Simulation summary

r²SCAN + spin-orbit coupling gives valence-band holes in InTa₃O₉ (space group P2₁/m) a maximum S²σ/τ at 300 K of 23 ×10¹⁰ W/(m K² s), a maximum S²σ/τ at 600 K of 28 ×10¹⁰ W/(m K² s) and a maximum S²σ/τ at 900 K of 28 ×10¹⁰ W/(m K² s).
HSE06 + spin-orbit coupling gives conduction electrons in Ca₂NbN₃ (space group C2/c) an absolute Seebeck coefficient S(T = 900 K) at doping level N = 1e+18 cm⁻³ of -630 μV K⁻¹, an absolute Seebeck coefficient S(T = 900 K) at doping level N = 1e+19 cm⁻³ of -432 μV K⁻¹, an absolute Seebeck coefficient S(T = 900 K) at doping level N = 1e+20 cm⁻³ of -241 μV K⁻¹ and an absolute Seebeck coefficient S(T = 900 K) at doping level N = 1e+21 cm⁻³ of -88 μV K⁻¹.
r2SCAN predicts that ZnMo₂O₇ (space group P2₁) (remark: signs depend on the cell's orientation) has a r63 of 0.38 pm/V and a r32 of 0.21 pm/V.
HSE06 + spin-orbit coupling gives ZnWN2 (space group P63mc) an undoped a-axis Seebeck coefficient at 300 K of 1 μV K⁻¹, an undoped a-axis Seebeck coefficient at 600 K of -23 μV K⁻¹, an undoped a-axis Seebeck coefficient at 900 K of -29 μV K⁻¹, an intrinsic Seebeck coefficient along the c axis at 300 K of -230 μV K⁻¹, an intrinsic Seebeck coefficient along the c axis at 600 K of -187 μV K⁻¹ and an intrinsic Seebeck coefficient along the c axis at 900 K of -169 μV K⁻¹.
r²SCAN+rVV10 and r²SCAN gives Rb₆HgSe₄ (space group P6₃mc) a frequency of the strongest IR mode of 109 cm^-1, an IIR of the strongest band of 284 km/mol, a total infrared absorption intensity of 982 km/mol and a largest ωLO among the polar modes of 162 cm^-1.
r2SCAN gives LaCuSe₂ (space group P2₁/c) an enthalpy of formation of -1.54 eV/atom.
r2SCAN gives BaCaAg₂P₂ (space group P3̄m1) (remark: without LO-TO splitting) an ω_max(Γ) of 239 cm^-1.
r²SCAN+U predicts that NaCrF₄ (space group P2₁/c) (temp. 300 K) has a κ_lat (a axis) of 1.4 W m⁻¹ K⁻¹, a b-axis lattice thermal conductivity of 2.0 W m⁻¹ K⁻¹ and a κL,c of 2.8 W m⁻¹ K⁻¹.
HSE06 + spin-orbit coupling gives electrons in MgCdS2 (space group P3m1) an absolute Seebeck coefficient S(T = 600 K) at doping level N = 1e+18 cm⁻³ of -392 μV K⁻¹, an absolute Seebeck coefficient S(T = 600 K) at doping level N = 1e+19 cm⁻³ of -203 μV K⁻¹ and an absolute Seebeck coefficient S(T = 600 K) at doping level N = 1e+20 cm⁻³ of -66 μV K⁻¹.
r2SCAN predicts that LaBN₂ (space group P1̄) (temp. 600 K) has a percentage ratio of third-order to harmonic forces under classical thermal sampling of 17, a four-phonon percentage of the total scattering rate of heat-carrying phonons of 9 and an off-diagonal contribution to lattice thermal conductivity in percent of 19.
r²SCAN+U gives CeMn(AsO₄)₂ (space group I4̄m2) an average on-site force constant of Ce of 290 N/m, an average on-site force constant of Mn of 77 N/m, an average on-site force constant of As of 753 N/m and an average on-site force constant of O of 243 N/m.
r2SCAN predicts that antipolar orthorhombic HfO₂ (temp. 600 K) has a percentage ratio of third-order to harmonic forces under classical thermal sampling of 17, a four-phonon percentage of the total scattering rate of heat-carrying phonons of 5 and an off-diagonal contribution to lattice thermal conductivity in percent of 11.